Calculated properties

Q: What does WC give for BaYBi in I4/mmm, No. 139 (remark: doubtful: it includes the strain energy of another functional's geometry)?
A: The formation energy is -0.79 eV per atom.

Task: estimate the DFT-LDA result for Sn2TiS6 in P-31m, No. 162 (remark: doubtful: it includes the strain energy of another functional's geometry).
Answer: formation energy -0.74 eV per atom

Q: What does r²SCAN give for MgCo4Ga3 in P4/mmm, No. 123?
A: The formation energy is -0.12 eV per atom.

Task: estimate the PET-MAD-S 1.6 (machine-learned potential) result for Li2AgAuP4 in P1.
Answer: formation energy -0.34 eV per atom

Q: What does GGA-PBEsol give for SrO in P6_3/mmc, No. 194?
A: The formation energy is -2.76 eV per atom.
In the lab, SrO (rock salt, Fm-3m) shows a formation enthalpy of -141 kcal/mol.

Task: estimate the MS0 result for Ag2TaPO6 in C2/m, No. 12 (remark: doubtful: it includes the strain energy of another functional's geometry).
Answer: formation energy -1.90 eV per atom

Task: estimate the PET-OMat-S (machine-learned potential) result for PbMgSe2 in R-3m, No. 166 (P-1 order with 50% unlike pairs).
Answer: formation energy -0.87 eV per atom

Task: estimate the MACE-MPA-0 (machine-learned potential) result for In5P2Bi2Sb in C2, No. 5.
Answer: formation energy -0.09 eV per atom

Task: estimate the r²SCAN result for K2CdGeSe3S in P2, No. 3.
Answer: formation energy -0.97 eV per atom

Q: What does MACE-MPA-0 (machine-learned potential) give for AgNi2AlTe4 in I-42m, No. 121?
A: The formation energy is -0.18 eV per atom.

Q: What does r²SCAN give for MgGa2Te4 in P-42m, No. 111?
A: The formation energy is -0.58 eV per atom.

Task: estimate the MACE-MPA-0 (machine-learned potential) result for Fe5Ir in Cmmm, No. 65.
Answer: formation energy -0.02 eV per atom

Q: What does vdW-DF-cx give for In5GaSb5As in P3m1, No. 156?
A: The formation energy is -0.07 eV per atom.

Task: estimate the r²SCAN result for InSbSTe2 in Imm2, No. 44 (remark: doubtful: it relaxed to a cell whose proportions differ from the given one's by over 8%).
Answer: formation energy -0.13 eV per atom

Q: What does GGA-PBEsol give for H4FeO2Br2 in C2/m, No. 12?
A: The formation energy is -0.91 eV per atom.

Task: estimate the PET-OMat-S (machine-learned potential) result for FeNi7 in P-6m2, No. 187.
Answer: formation energy -0.02 eV per atom

Q: What does r²SCAN give for Cu2ScInO4 in R-3m, No. 166?
A: The formation energy is -1.96 eV per atom.

Task: estimate the rev-vdW-DF2 result for SnSe2 in R-3m.
Answer: formation energy -0.33 eV per atom
Measurements on SnSe2 (P-3m1) find a formation enthalpy of -124.7 kJ/mol (298 K).

Q: What does PET-OMAD-S (machine-learned potential) give for Ta5Hf2 in I4/mmm, No. 139?
A: The formation energy is 0.05 eV per atom.

Q: What does DFT-LDA give for CoPt2In3 in P-3m1, No. 164 (remark: doubtful: it includes the strain energy of another functional's geometry)?
A: The formation energy is -0.15 eV per atom.

Task: estimate the vdW-DF result for NbPt6Sn in P4/mmm, No. 123.
Answer: formation energy -0.45 eV per atom

Q: What does r²SCAN give for Li3Y3Pd2PtSi3 in Cm, No. 8 (Cm order) (remark: doubtful: it includes the strain energy of another functional's geometry)?
A: The formation energy is -0.77 eV per atom.

Task: estimate the r2SCAN-L result for BeAg2GeSe4 in Ama2, No. 40 (remark: doubtful: it includes the strain energy of another functional's geometry).
Answer: formation energy -0.25 eV per atom

Q: What does MACE-MPA-0+D3(BJ) (machine-learned potential) give for GeIBr2 in C2/m, No. 12?
A: The formation energy is -0.78 eV per atom.